We ran r²SCAN+SOC on Ir7 Sc4 Si6 (Im$\bar{3}$m) (at the r2SCAN equilibrium geometry) and found that its average Fermi velocity is 3.19 ×10⁵ m/s.
We ran HSE06 on Ge3 Y5 (P6$_{3}$/mcm) (at the r2SCAN equilibrium geometry) and found that its average Fermi velocity is 2.80 ×10⁵ m/s.
We ran PBEsol on As1 In1 Pt5 (P4/mmm) (at the r2SCAN equilibrium geometry) and found that its average Fermi velocity is 7.08 ×10⁵ m/s.
We ran HSE06 on Nb3 S6 Sn1 (P6$_{3}$22) (at the r2SCAN equilibrium geometry) and found that its average Fermi velocity is 4.54 ×10⁵ m/s.
We ran r2SCAN on tetragonal WSi2 (I4/mmm) (r2SCAN structure) and found that its average Fermi velocity is 7.81 ×10⁵ m/s.
We ran LAK on Chevrel LiMo$_{6}$Se$_{8}$ (at the r2SCAN equilibrium geometry) and found that its average Fermi velocity is 1.65 ×10⁵ m/s.
We ran LAK on MgZn2-type KNa$_{2}$ (at the r2SCAN equilibrium geometry) (remark: a lower, magnetic state may exist) and found that its average Fermi velocity is 7.66 ×10⁵ m/s.
When Y3Ag3Ga8 (Immm) (r2SCAN structure, axes a < b < c) is calculated with r²SCAN+SOC, the average Fermi velocity is 6.08 ×10⁵ m/s.